## low-density amorphous structure of InGaZnO4 at 5.53 grams per cubic centimetre, O atom (bonded to 1 In, 1 Ga and 1 Zn; 2.99 Å from the defect) at an O vacancy (charge 0; the missing O was bonded to 3 In and 1 Ga; nearest metals In at 1.7 Å, Ga at 1.8 Å, In at 2.4 Å, In at 2.6 Å and Zn at 3.3 Å)
r2SCAN results
remark: not checked against measurements; a learned potential made the glass; with the core hole its sign may differ
initial-state O 1s binding-energy shift (relative to its element's mean in the defect-free film): -0.62 eV
initial-state O 1s binding-energy shift (relative to the same atom without the defect): -0.09 eV